Computed values

Al3Cu2IrY3 in P-62m by AM05 -> E_f -0.6 eV atom⁻¹
HfCl2Br2 in P2/c by BEEF-vdW -> E_f -1.8 eV atom⁻¹
BeHg3S4 in I-42m by HSE06 -> E_f -0.5 eV atom⁻¹
CuHfSc in P4/nmm by PET-MAD-S 1.6 (machine-learned potential) -> E_f -0.2 eV atom⁻¹
Cs2CaCl2IBr in Cmcm by PBEsol -> E_f -2.1 eV atom⁻¹
ordered MgSn0.5Ge1.5O3 in Cm by r2SCAN -> E_f -1.7 eV atom⁻¹
Au2Cs3I in P4/mmm by r2SCAN -> E_f -0.9 eV atom⁻¹
Al2Cu3Au2 in C2/m by PET-OMAD-S (machine-learned potential) -> E_f -0.2 eV atom⁻¹